Computed values

3R-MoTe2 in R3m, rhombohedral
functional: r²SCAN+rVV10
lattice parameter a: 3.551 Å
lattice parameter c: 21.37 Å
mass density: 7.498 g/cm^3
mean nearest-neighbour (NN) spacing: 2.724 Å
distance from tellurium to the closest atom in its first coordination shell: 2.724 Å
distance from Te to its farthest first-shell neighbor: 2.725 Å
measured: MoTe2 (P63/mmc): density = 7.7 g/cm³

CuPdV3 in Fmm2, orthorhombic
functional: r2SCAN
lattice parameter a: 4.269 Å
cell parameter along the b axis: 4.270 Å
lattice parameter c: 14.46 Å
mass density: 8.134 g/cm^3
mean nearest-neighbour (NN) spacing: 2.562 Å
average distance from Cu to its 14 nearest neighbors: 2.752 Å

FIrS in P3m1, trigonal, at 6 GPa
functional: HSE06+D3
lattice parameter a: 3.321 Å
lattice parameter c: 4.432 Å
mass density: 9.545 g/cm^3
mean nearest-neighbour (NN) spacing: 2.231 Å
distance from iridium to the closest atom in its first coordination shell: 2.230 Å
distance from Ir to its farthest first-shell neighbor: 2.233 Å

ZnO in F-43m
functional: PBEsol
lattice parameter a: 4.550 Å
mass density: 5.737 g/cm^3
mean nearest-neighbour (NN) spacing: 1.970 Å
measured: a = 4.47 Å (zinc-blende); ZnO (P63mc): density = 5.606 g/cm³ (bulk)